We ran DFT-HSE06 on a silicon-on-carbon antisite defect adjacent to interstitial carbon (Si_C–C_i) in 4H-carborundum (P63mc, no. 186) (4H polytype, charge +1, spin 1/2, on the quasi-cubic site of C, about Cs symmetry, nucleus: C with 4 Si at 1.85 to 1.89 Å, 3.97 Å from the atom with the most spin, mean of 2 alike) (remark: this charge is never the stable one) and found that its principal ¹³C hyperfine value (smallest in size) is 7.95 MHz, its principal ¹³C hyperfine value (middle in size) is 8.05 MHz, its principal ¹³C hyperfine value (largest in size) is 12.6 MHz and its core-polarization part of the isotropic ¹³C hyperfine coupling is -1.28 MHz.

We ran DFT-HSE06 on the beryllium–vacancy pair (BeC–VC) in carbon (Fd-3m, no. 227) (charge -3, spin 1/2, about Cs symmetry, nucleus: C with 4 C at 1.49 to 1.55 Å, 1.49 Å from the atom with the most spin, mean of 2 alike) and found that its principal ¹³C hyperfine value (smallest in size) is -10.1 MHz, its principal ¹³C hyperfine value (middle in size) is -12.2 MHz, its principal ¹³C hyperfine value (largest in size) is -12.6 MHz and its core-polarization part of the isotropic ¹³C hyperfine coupling is 1.56 MHz.